At the r²SCAN level, the (01-12) surface of L11 PtAg in R-3m (slab: large) shows a H₂O adsorption energy (r2SCAN) of -0.32 eV, a NH₃ adsorption energy (r2SCAN) of -0.84 eV and a r2SCAN adsorption energy difference (H₂O minus NH₃) of 0.52 eV.
According to r²SCAN, the (11-21) surface of W2C in P-31m (slab: large) has a H₂O adsorption energy (r2SCAN) of -1.04 eV, a NH₃ adsorption energy (r2SCAN) of -1.46 eV and a r2SCAN adsorption energy difference (H₂O minus NH₃) of 0.42 eV.
At the r²SCAN level, Ru₃Ir (0001) in P6₃/mmc, no. 194 (slab: large) shows a H₂O adsorption energy (r2SCAN) of -0.62 eV, a NH₃ adsorption energy (r2SCAN) of -1.15 eV and a r2SCAN adsorption energy difference (H₂O minus NH₃) of 0.52 eV.
According to r²SCAN, ZnFe₂(SeO₄)₄ (001) in P-1, no. 2 has a H₂O adsorption energy (r2SCAN) of -0.82 eV, a NH₃ adsorption energy (r2SCAN) of -1.17 eV and a r2SCAN adsorption energy difference (H₂O minus NH₃) of 0.35 eV.
At the r²SCAN level, Ni₂₃Pt₁₉ (001) in Cmmm, no. 65 (slab: large) shows a H₂O adsorption energy (r2SCAN) of -0.48 eV.
At the r²SCAN level, the (111) surface of Ni20Ga3B6 in Fm-3m (slab: large) shows a H₂O adsorption energy (r2SCAN) of -0.70 eV.
According to r²SCAN, the (011) surface of MnP-type IrSi in Pnma (slab: large) has a H₂O adsorption energy (r2SCAN) of -0.75 eV, a NH₃ adsorption energy (r2SCAN) of -1.25 eV and a r2SCAN adsorption energy difference (H₂O minus NH₃) of 0.50 eV.
According to r²SCAN, Ni₄GeSi₃ (012) in P2₁/m, no. 11 has a H₂O adsorption energy (r2SCAN) of -0.60 eV, a NH₃ adsorption energy (r2SCAN) of -1.20 eV and a r2SCAN adsorption energy difference (H₂O minus NH₃) of 0.60 eV.
According to r²SCAN, IrSb (10-10) in P6₃/mmc, no. 194 has a H₂O adsorption energy (r2SCAN) of -0.18 eV, a NH₃ adsorption energy (r2SCAN) of -0.47 eV and a r2SCAN adsorption energy difference (H₂O minus NH₃) of 0.28 eV.
At the r²SCAN level, the (010) surface of CoB in Pnma (slab: large) shows a H₂O adsorption energy (r2SCAN) of -0.56 eV.
At the r²SCAN level, gamma-MoC (0001) in P-6m2, no. 187 (slab: large) shows a H₂O adsorption energy (r2SCAN) of -1.28 eV, a NH₃ adsorption energy (r2SCAN) of -1.68 eV and a r2SCAN adsorption energy difference (H₂O minus NH₃) of 0.41 eV.
According to r²SCAN, Cu₂₃O₁₂ (111) in P-1, no. 2 has a H₂O adsorption energy (r2SCAN) of -0.78 eV, a NH₃ adsorption energy (r2SCAN) of -1.20 eV and a r2SCAN adsorption energy difference (H₂O minus NH₃) of 0.42 eV.